Calculated properties

[DFT-r2SCAN] Si1 Ta2 [I4/mcm], vanadium replacing silicon, on 1 of 8 sublattice sites: unit-cell parameter a = 6.194 Å, unit-cell parameter c = 5.062 Å, average bond length at the dopant site (10 nearest neighbors) = 2.609 Å, lattice volume change on a per-atom basis = 1.078 %